DFT results

Formula; Symmetry; System; Theory; Remark; Result
amorphous In-Ga mixed oxide with a molar In-to-Ga ratio of 1:1; -; "Ga atom (neighbours O at 1.89, 1.89, 1.93 and 1.97 Å; H at 1.65 Å; nearest metal Ga at 3.00 Å; 1.65 Å from the defect) at interstitial H (charge -1; as H on metal; nearest metals Ga at 1.7 Å, Ga at 2.2 Å, In at 2.3 Å, In at 2.9 Å and Ga at 3.1 Å)"; DFT (r2SCAN); "such values missed their lab check; a learned potential made the glass; usually not the lowest form at this charge; includes a lasting rearrangement of the glass"; "⁷¹Ga C_Q 23.4 MHz; ηQ 0.45"
amorphous In-Ga-Zn-O (In:Ga:Zn = 4:2:3); -; "In atom (bonded to 5 O; to 6 O without the defect; 2.72 Å from the defect) at an O vacancy (charge +2; the missing O was bonded to 2 In, 1 Ga and 1 Zn; nearest metals In at 2.0 Å, Zn at 2.3 Å, Ga at 2.3 Å, In at 2.7 Å and In at 3.4 Å)"; HSE06 on r2SCAN geometries; "such values missed their lab check, which had only other elements; a learned potential made the glass; the structure isn't a minimum in HSE06"; indium-115 quadrupolar coupling C_Q 320 MHz
(111)-oriented TiN with O on every N site of the next growth layer and H attached to one of every three such O atoms; -; "C atom (in C2H8N, which has no bond to the surface; bonded to 3 H and N; one of 2 alike) of reacted HNMe2 (turned into C2H8N (with H from the slab, with no bond to the surface)), surface coverage 1.08 nm⁻²"; r2SCAN on r2SCAN+rVV10 geometries; "an idealized termination; other products may be lower"; ground-state QTAIM charge of C 0.34 e
m-Hf0.5Zr0.5O2 (101) slab in vacuum (P21/c, 5 cation layers); -; bare, with alternating planes of hafnium and zirconium; PBEsol on r2SCAN+rVV10 geometries; not checked against measurements; "surface energy γ (mean of both faces) 1.67 J/m2; energy with respect to the bulk monoclinic (P21/c) phase 856.0 meV per cation; vacuum-level difference ΔE_vac between the two sides (absolute value) 0.65 eV"
amorphous In-Ga-Zn oxide (In:Ga:Zn = 5:1:3); -; O atom (bonded to 2 In and 2 Zn at 1.93 to 2.20 Å), defect-free, quenched sample 2; DFT (r2SCAN); "such values missed their lab check; a learned potential made the glass"; "¹⁷O quadrupole coupling constant (C_Q) -3.56 MHz; ηQ 0.89"
the gas-phase reaction Rh(tfac)3 + NH3 → Rh(NH2)(tfac)2 + Htfac; -; tfac: trifluoroacetylacetonato; ωB97M(2)//PBE0-D3(BJ); not checked against measurements; enthalpy change of the reaction at 298 K 164.4 kJ mol⁻¹
InGaZnO4; P2/m; N interstitial (N_i), Ga and Zn ordered in rows, charge +2, spin 1/2, about Cs symmetry, nucleus: In with 6 O at 2.09 to 2.43 Å and 1 N at 2.20 Å, 2.2 Å from the atom with the most spin; r2SCAN on HSE06 geometries; -; "¹¹⁵In nuclear quadrupole coupling constant -146 MHz; local spin population from Voronoi analysis -0.004 electrons"
free pair of neutral potassium and iridium atoms; -; head-on impact, CM-frame energies, lowest electronic state obtained; scalar-relativistic r2SCAN; "not checked against measurements; lacks spin-orbit coupling, which matters here"; "minimum approach distance at an energy of 1 eV 1.876 Å; minimum approach distance at an energy of 3 eV 1.742 Å; minimum approach distance at an energy of 10 eV 1.537 Å; minimum approach distance at an energy of 30 eV 1.325 Å; minimum approach distance at an energy of 100 eV 1.070 Å"
F-modified Si(100) (13.5 F nm⁻² added to the bare p(2×2) buckled-dimer reconstruction); -; one impact of a neutral 25 eV Ar atom, incident along the normal, aimed at a point 0.1 Å from the highest Si atom, on a line that passes 1.30 Å from F 0.8 Å above the top and 1.50 Å from F 0.6 Å above the top, slab at 0 K, depths below the host's highest atom, negative above it; r2SCAN molecular dynamics; one trajectory, not a mean; "projectile kinetic energy Ek at time 60 fs 1.87 eV; projectile kinetic energy Ek at time 81.4 fs 2.14 eV; projectile kinetic energy Ek at time 102.4 fs 2.20 eV; projectile kinetic energy Ek at time 123.1 fs 2.21 eV"
adsorbed OCCHCO on Ru(10-11); -; -; RPBE//rev-vdW-DF2; the same calculation in rev-vdW-DF2 missed its lab check; formation energy referenced to gas-phase H2O, CH4 and H2 4.39 eV
the gas-phase dissociative electron attachment e⁻ + Si(OH)(OMe)3 → Si(OH)(OMe)2 + OCH3⁻; -; -; ωB97M-V//ωB97X-D3(BJ); not checked against measurements; 0 K thermochemical threshold energy 3.88 eV
amorphous SiO2 with 4.1×10¹⁴ OH/cm²; -; "ZrCl4 adsorbed on a full inhibitor layer of (dimethylamino)trimethylsilane (bound by SiMe3(NMe2) + H* → SiC3H9* + C2H7N; 2.8 per nm²), less one molecule per cell,, simulation cell cross-section 1.45 nm²"; transition-state theory on HSE06-D3(BJ)//r2SCAN+rVV10; "not checked against measurements; one patch of a glass that a learned potential made; the slab has a lower form; with estimated vibrations"; "kB T² d ln k_des/dT for molecular desorption at 250 °C 1.00 eV; log10[k_des,mol (s⁻¹)] at 150 °C 5.4; log10[k_des,mol (s⁻¹)] at 250 °C 7.7; log10[k_des,mol (s⁻¹)] at 350 °C 9.3"
single Cs adatom on a free-standing pristine 1H-NbS2 monolayer; -; -; RPBE on rev-vdW-DF2 geometries; the same calculation in r2SCAN+rVV10 missed its lab check; "adsorption energy at the most stable site, relative to the isolated atom (positive = bound) 3.30 eV; penetration transition-state energy vs. free atom 11.19 eV"
bare W(110); -; reaction butanal → C4H7O* + H* (by C-H scission), 1.13 nm² cell; r2SCAN+rVV10; -; "net Bader charge of the reacting W atom at the TS 0.34 e; net Bader charge of the reacting C atom at the TS -0.14 e; net Bader charge of the reacting H atom at the TS -0.21 e"
ligand substitution [Ru(H2O)6]³⁺ + C6H12NO4⁻ → [Ru(C6H12NO4)(H2O)2]²⁺ + 4 H2O in water; -; ligand, in any protonation state: bicinate; ωB97M-V/SMD//B3LYP-D4 with 12 explicit outer waters; "this method missed its lab check; the method's mean absolute error on like measurements is 1.8 log units"; "base-10 logarithm of the binding constant K at 25 °C 17.1; standard Gibbs free energy of reaction at 25 °C -97.8 kJ mol⁻¹"
AlN(10-10) surface with each top-layer Al capped by one NH2 and each top-layer N by one H; -; band of the N-H stretch of weakly hydrogen-bonded NH bonded to three Al (2 modes per cell) at the reacting site before the step N-H* + HfCl4 → N-HfCl3* + HCl, supercell cross-section 0.9 nm²; r2SCAN+rVV10; -; "ω_harm (intensity-weighted mean) 3291 cm⁻¹; ω_harm (D in place of H) 2404 cm⁻¹"
interstitial H in amorphous In-Ga-Sn-Zn oxide (In:Ga:Sn:Zn = 2:1:1:2); -; charge +1 (hydroxyl), O–Zn bond length 1.91 Å, O–In 2.29 and 2.36 Å, H to next O 1.82 Å; DFT (r2SCAN); "a learned potential made the glass; this method's wavenumbers just missed their lab check"; "harmonic O–H stretch wavenumber 3285 cm⁻¹; R_O-H 0.986 Å; q_Bader(H) 0.61 e"
reaction SiHBr2(g) + e⁻ → SiBr2⁻(g) + H(g); -; -; r2SCAN-D4//ωB97X-D3(BJ); not checked against measurements; 0 K thermochemical threshold energy 0.63 eV
gas-phase ligand exchange Ru(Me-amd)2(CO)2 + BH3 → RuH(Me-amd)(CO)2 + BH2N(C(CH3)(NCH3))(CH3); -; Me-amd: N,N'-dimethylacetamidinate; ωB97X-D3(BJ); -; "ΔSTS (298 K, 1 bar, singlet, step 2 of 2, vs. separated reactants) -187.3 J/(mol K); zero-point energy contribution to the transition-state enthalpy relative to the separated reactants (singlet pathway, step 2 of 2) 16.8 kJ mol⁻¹"
SiO2 on 4H-SiC(0001) and (000-1); -; "Si atom (bonded to 1 H at 1.48 Å and 3 C at 1.84 to 1.88 Å; bonded to the added H; 0.9 Å into the 4H-SiC from the interface at the Si face (0001) of 4H-SiC) at interstitial H (charge +1; 0.6 Å into the amorphous SiO2 from the interface at the Si face (0001) of 4H-SiC) in a stack"; hybrid DFT (HSE06); one small model of the interface; q_IAO(Si) in the ground state 0.97 e
loss of H⁻ from CoH2F on gas-phase electron attachment to leave neutral CoHF; -; -; B2GP-PLYP-D3(BJ)//ωB97X-D3(BJ); "not checked against measurements; a ground state's spin is unsure; a species has a lower, rearranged form"; 0 K thermochemical threshold energy 0.19 eV
one Co atom on a free-standing pristine HfS2 monolayer with the octahedral 1T structure; -; -; HSE06+rVV10 on r2SCAN+rVV10 geometries; not checked against measurements; trans-sheet penetration energy barrier measured from the as-landed position 2.48 eV
rutile-phase TiO2 with 3 scandium substituted for titanium and 1 interstitial scandium for every 16 formula units; -; space group P1, lowest-energy configuration sampled, fully relaxed at zero pressure, a ≤ b in the parent rutile frame; PBEsol on r2SCAN+rVV10 geometries; "not checked against measurements; the rutile cell can't hold a distortion that may lower it"; "average Born effective charge of O along the a axis -2.66 e; average Born dynamical charge of O along b -2.63 e; average dynamical effective charge of oxygen in the c direction -3.28 e"
gas-phase dissociative electron attachment e⁻ + SiCl3(dmae) → SiCl3 + dmae⁻; -; dmae: 2-dimethylaminoethoxo; r2SCAN-D4//ωB97X-D3(BJ); not checked against measurements; 0 K thermochemical threshold energy 3.01 eV